| Compound | Space group | Theory | Remark | Energy of mixing from TlIO3 and TlNbO3 in the R3m structure [meV/atom] |
|---|---|---|---|---|
| rhombohedral Tl2NbIO6 | R3m | r2SCAN | doubtful: the cell and its end members may not have kept one structure | 81.50 |